Calculated properties

[r2SCAN+D3(BJ)] trigonal InAl2B5N8 in P3m1 (remark: doubtful): heat of formation = -0.31 eV per atom